When SrMg3Ga2 (No. 12) is calculated with r²SCAN (remark: −2.30 eV and −2.84 eV on other faces), the meta-GGA (r2SCAN) adsorption energy for *Cl is -2.57 eV.